crystal & functional & remark & result \\
\hline
trigonal Nd₂O₂Se(0001)/hexagonal MoSe₂(0001) interface & r2SCAN+rVV10 & - & work of separation 0.363 J/m2; shortest nearest-neighbor distance across the interface 3.12 Å; interface dipole potential step ΔV -0.0188 eV \\
cubic CaO(100)/tetragonal Ba₃SiO₅(110) interface & r2SCAN+rVV10 & - & work of separation 0.776 J/m2; shortest nearest-neighbor distance across the interface 2.31 Å; interface dipole potential step ΔV 0.481 eV \\
cubic ThO₂(111)/rhombohedral RbHoS₂(0001) interface & r2SCAN+rVV10 & - & work of separation 0.179 J/m2; shortest nearest-neighbor distance across the interface 3.21 Å; interface dipole potential step ΔV 0.191 eV \\
CaSnO₃–PbTiO₃ heterointerface, strained to SrHf₀.₂₅Ti₀.₇₅O₃ (001) & a dielectric-dependent hybrid with spin–orbit coupling & this method failed a lab check: barrier for electrons & Ec(second layer) - Ec(first layer) -0.682 eV \\